We ran r2SCAN ΔSCF on r2SCAN+rVV10 geometries on a surface O atom (bonded to 4 Zn; 1.5 Å below the adsorbate-free surface's top heavy atom) beside reacted SiHCl3 (split into Cl2HSi (on O) and Cl (on Zn)) on fluorinated wurtzite ZnO(101̄0) with 11.9 F per nm² (surface concentration Γ = 0.75 nm⁻²) (remark: its lab check passed, but had no case like this; the surface is metastable, as it has a lower form; other products may be lower) and found that its O 1s core-level binding energy (CLBE, from the surface's pre-adsorption vacuum level, aligned to one measured peak) is 537.42 eV, its O 1s BE shift from the substrate signal is 0.25 eV, its O 1s XPS shift due to initial-state effects, measured from the substrate's own peak is -0.06 eV and its ΔBE_final(O 1s) vs. substrate peak is 0.31 eV.
When the reaction F* + SiMe3* → SiMe3F (ligand's removal by a reducing agent's fragment; following SiMe3F → SiMe3* + F*; the grafted Si is bonded to one Pt of the surface) on adsorbate-free Pt(111) (cell cross-section 1.07 nm² parallel to the surface) is calculated with rev-vdW-DF2//r2SCAN+rVV10 (remark: not checked against measurements; its electronic state is in doubt), the energy barrier is 0.43 eV, the reverse barrier from the adsorbed products is 1.36 eV and the overall activation energy, largest rise from any state to a later one, with desorption included is 0.43 eV.
We ran ωB97M-V//ωB97X-D3(BJ) on gaseous LaCl3(py) (name: trichloro(pyridine)lanthanum) and found that its proportion of Cl 3p character in the vertically ionised molecular orbital is 96 % and its r_rms (ionized orbital, vertical ionization) is 2.7 Å.
When the reaction SiHOCH(CH3)2* → CH3CH(CH3)O* + SiH* on Si/Ti-terminated C54-TiSi2(131) (axes a < b < c) is calculated with rev-vdW-DF2, the oxygen-silicon distance in the activated complex (bond being broken) is 2.17 Å, the imaginary frequency of the transition state (magnitude, rigid slab) is 186 cm⁻¹, the q_ads(TS), net Bader charge is -0.52 e and the ZPVE correction to the forward barrier height is -0.02 eV.
We ran DFT-r2SCAN on a recoiling Sb atom in GaSb in F-43m (bonded to 4 Ga, 144-atom cell at 0 K, kicked along [0.17 -1 0.01], 48° from pointing at a bonded neighbour, on a line that passes 1.8 Å from the Ga atom 4.8 Å ahead, one trajectory after a recoil of 15.7 eV) (remark: not checked against measurements) and found that its maximum potential energy along the trajectory relative to the perfect crystal is 13.07 eV.
When a Si vacancy near the interface of coherently strained Ge on Si(001) (Δz = 7.5 Å into Si from interface 1, site with coordination 4 (all Si)) is calculated with DFT-HSE06 (remark: one site in one model; one charge is only metastable; this method missed its lab check; includes rebonding), the defect level for the vertical transition from charge -1 to -2, measured from the germanium valence band edge is 0.27 eV, the E_rel (q: -1 → -2, after the vertical transition) is 0.38 eV, the defect level for the vertical transition from charge -2 to -1, measured from the germanium valence band edge is -0.28 eV, the E_rel (q: -2 → -1, after the vertical transition) is 0.17 eV and the mass-weighted atomic displacement on charge capture or emission, ΔQ (-1/-2) is 9.8 amu^½ Å.
When HO₂⁻ attack on the Ti-N bond of Ti(OH)₃-NHTi(OH)₃ in water, with the O-O bond of HO₂⁻ kept intact (cluster model of an oxidised Ti nitride surface) (3 additional explicit H₂O, etchant at 1 mol L⁻¹, path starting with binding of the new group at the metal center) is calculated with LC-ωPBE-D3(BJ)/SMD//B3LYP-D4 (remark: this method missed its lab check; the metal has fewer neighbors than in many solids, so may react far more easily than its film; the metal may hold too few waters; ωB97M-V's barriers on metals are below measured ones; forms with a further bridge, which can be much lower, were left out), the largest free energy barrier at 25 °C measured from the reactants or any preceding minimum is 32.3 kJ mol⁻¹ and the base-10 logarithm of the per-bond Eyring rate in s⁻¹ at 25 °C and an etchant concentration of 1 mol L⁻¹ is 7.1.
We ran HSE06 on r2SCAN geometries on an O atom (bonded to 4 In; 2.69 Å from the defect) at an O vacancy (charge +2; the missing O was bonded to 4 In; nearest metals In at 2.4 Å, In at 2.4 Å, In at 2.5 Å, In at 2.6 Å and Zn at 3.7 Å) in indium zinc oxide (amorphous, 5 In per 1 Zn) (remark: such values missed their lab check; a learned potential made the glass) and found that its ¹⁷O quadrupole coupling constant (C_Q) is -2.59 MHz.
We ran PBEsol on HSE06 geometries on the Mg(Ga)-Mg(Ga) complex in monoclinic Ga₂O₃ (charge +1, spin 3/2, on the Ga site with 6 O at a mean 2.00 Å and the Ga site with 6 O at a mean 2.00 Å, about C1 symmetry, nucleus: O with 2 Ga at 1.91 to 2.10 Å and 1 Mg at 2.14 Å, 3.15 Å from the atom with the most spin) and found that its ¹⁷O Fermi contact term is -7.70 MHz, its axial component of the ¹⁷O hyperfine tensor, (A∥ − A_iso)/2 is -27.5 MHz, its ¹⁷O NQCC is -7.15 MHz and its Voronoi spin population of the atom is 0.568 electrons.
We ran LAK with a full core hole on r2SCAN geometries on an O atom (neighbours In at 2.06 Å (which has 5 O), In at 2.14 Å (5 O), In at 2.36 Å (6 O), In at 2.42 Å (6 O); 3.62 Å from the defect) at an O vacancy (charge +2; the missing O was bonded to 4 In; nearest metals In at 2.1 Å, In at 2.2 Å, In at 2.4 Å, In at 2.6 Å and In at 3.5 Å) in amorphous In-Ga oxide (In:Ga = 3:1) (remark: such values missed their lab check; a learned potential made the glass; the structure isn't a minimum in HSE06) and found that its O K-edge absorption onset shift relative to the same atom without the defect is -0.09 eV and its shift of the intensity-weighted mean energy of the O K-edge absorption vs. the same atom with the defect absent is -0.24 eV.
When cleavage fracture on a (111) plane decorated with P_Ge substitutional defects in Ge in Fd3̄m (1.79 P atoms/nm² (1 per 4 primitive surface cells), charge-neutral supercell, cleaved between atomic layers 2.46 Å apart) is calculated with DFT-r2SCAN (remark: on a k-mesh that may miss the band edges), the theoretical band-gap energy at an unrelaxed cleavage opening of 0.25 Å is 0.00 eV, the theoretical band-gap energy at an unrelaxed cleavage opening of 0.45 Å is 0.00 eV, the theoretical band-gap energy at an unrelaxed cleavage opening of 0.53 Å is 0.00 eV, the theoretical band-gap energy at an unrelaxed cleavage opening of 0.65 Å is 0.00 eV, the theoretical band-gap energy at an unrelaxed cleavage opening of 0.9 Å is 0.00 eV and the theoretical band-gap energy at an unrelaxed cleavage opening of 1.4 Å is 0.00 eV.
When the neutral complex [Pt(C₃H₄N₂)(OH)₄(H₂O)] in water (octahedral, singlet, ligand bound by 1 ring N, protonated at ring N; ligand, in any protonation state: imidazole) is calculated with B3LYP-D4/C-PCM with no outer waters, the highest vibrational wavenumber in the harmonic approximation is 3781 cm⁻¹.